According to r2SCAN+rVV10, one He atom in amorphous SiO2 of ordinary density, built by bond switching (at one cell's bottleneck, in a ring of 7 Si and 7 O atoms, centred 2.42 Å from the nearest atom of the undisturbed glass, closest contact He to O 2.46 Å) (remark: the glass is a bond-switching model) has a length of the jump through the saddle point of 3.8 Å, a max. net displacement of a matrix atom in the diffusion jump of 0.1 Å, a single-hop migration barrier from the shallower site (coarser settings) of 0.06 eV and a single-hop migration barrier from the deeper site (coarser settings) of 0.07 eV.